Calculated properties

[DFT-r2SCAN] In2Ga2As3Sb (Fmm2): lattice constant a = 8.454 Å, lattice constant b = 8.492 Å, lattice constant c = 12.06 Å, density = 5.488 g/cm³, mean distance to the nearest neighbour = 2.545 Å